| Formula | System | Functional | Remark | Intensity-weighted mean harmonic frequency [cm^-1] |
|---|---|---|---|---|
| SiO2(101) (α-cristobalite, 4.9 single silanols/nm²) | band of the antisymmetric C-H stretch of CH3 bonded to N (the highest in wavenumber of 3 such; 3 modes per cell) at the reacting site after the step Hf-O-H* + SiH(NMe2)3 → Hf-O-SiH(NMe2)2* + HNMe2 (earlier: HfCl4 binds at O-H and loses Cl as HCl, then H2O replaces the grafted group's Cl with OH, releasing HCl (three times)), slab model with a cell area of 1.6 nm² | rev-vdW-DF2 | such values missed their lab check in r2SCAN+rVV10; the product may have lower forms | 3032 |